Simulation summary

compound, symmetry, case, theory, remark, result
wurtzite GaN, P63mc, "Sc on Ga's site next to Sc on Ga's site, charge 0", DFT (r2SCAN), -, Bader charge on a single Ga atom at 4.0 Å from the defect centre 1.60 e; mean QTAIM charge q(Ga) of 2 atoms 4.2 Å from the centre of the defect 1.61 e; Bader charge on a single N atom at 4.5 Å from the defect centre -1.63 e; mean QTAIM charge q(Ga) of 2 atoms 4.6 Å from the centre of the defect 1.61 e
Ga substituting for Ta in amorphous TaC, -, unweighted average over sites, DFT (r2SCAN), a learned potential made the glass, QB(Ga) 0.72 e; Bader atomic volume of Ga 12.8 Å³; m_Ga 0 Bohr magnetons; shortest interatomic distance from Ga 2.12 Å
zinc-blende gallium monoarsenide, F-43m, "As antisite on the Ga site adjacent to substitutional Te on the As site, charge +1, atom: Ga with 3 As at 2.43 to 2.44 Å and 1 Te at 2.64 Å, 2.6 Å from the defect", DFT (r2SCAN), -, ground-state Bader charge of Ga 0.65 e; Ga Bader charge variation ΔQ with respect to the perfect lattice -0.02 e
fluorinated β-Ga2O3(010) with 2.9 terminal and 8.7 bridging F per nm², -, "surface Ga atom (bonded to 5 O and F; 2.9 Å below the adsorbate-free surface's top heavy atom) beside reacted SiMe3Cl (split into C3H9Si (on F) and Cl (on Ga)), surface coverage 0.73 nm⁻²", r2SCAN on r2SCAN+rVV10 geometries, "the surface is metastable, as it has a lower form; other products may be lower", ground-state Bader charge of Ga 2.02 e; atoms-in-molecules (AIM) charge on Ga with the core vacancy present and its charge counted 2.44 e
single interstitial Ga atom in a-La2Si2O7, -, "q = +1, ensemble mean over amorphous models, lowest-energy site in each", DFT (r2SCAN), a learned potential made the glass, QB(Ga) 0.76 e; total magnetization 0.0 Bohr magnetons
wurtzite aluminium nitride, P63mc, "substitutional Ga on the Al site adjacent to substitutional Si on the Al site, charge -1, atom: Ga with 4 N at 2.08 to 2.62 Å, part of the defect", DFT (r2SCAN), -, ground-state Bader charge of Ga 0.56 e
"hydroxylated rutile SnO2(110) (OH_t 4.7 nm⁻², OH_br 4.7 nm⁻²)", -, "Ga atom (in CH3Ga; bonded to C, and to 4 O of the surface) of the adsorbed product of the step O-H* + O-GaMe2* → (O)2GaMe* + CH4 (earlier: GaMe3 binds at O-H and loses Me as CH4), surface coverage 0.78 nm⁻²", r2SCAN on r2SCAN+rVV10 geometries, the product may have lower forms, ground-state Bader charge of Ga 1.72 e; atoms-in-molecules (AIM) charge on Ga with the core vacancy present and its charge counted 2.04 e; extra electrons in the adsorbate's Bader volumes with the core hole relative to the ground state (overestimate of charge transfer) 0.45
molybdenum, Im-3m, "(100) cleavage through a layer of substitutional Ga on Mo sites, Ga in the uncleaved crystal, Ga areal density 2.52 nm⁻², i.e. 1 per 4 primitive 2D cells, uncharged cell, interlayer spacing 1.58 Å at the cut", DFT (r2SCAN), r2SCAN probably overstates the clean faces' magnetism, net Bader charge of gallium -0.22 e; d_min(Ga-Mo) 2.757 Å; elongation along the sheet normal -0.01 Å
zinc-blende GaP, F-43m, "Au on Ga's site, charge -2, atom: Ga with 4 P at 2.31 to 2.38 Å, 3.8 Å from the defect", DFT (r2SCAN), -, ground-state Bader charge of Ga 0.79 e; Ga Bader charge variation ΔQ with respect to the perfect lattice -0.01 e
α-cristobalite SiO2(101) with 4.9 single silanols per nm², -, "Ga atom (in C12H31GaN3; bonded to 3 N, and to O of the surface) of reacted Ga(NEt2)3 (turned into C12H31GaN3 (with H from the slab, on O)), coverage 0.61 per nm²", r2SCAN on r2SCAN+rVV10 geometries, other products may be lower, ground-state Bader charge of Ga 1.73 e; atoms-in-molecules (AIM) charge on Ga with the core vacancy present and its charge counted 2.07 e; extra electrons in the adsorbate's Bader volumes with the core hole relative to the ground state (overestimate of charge transfer) 0.16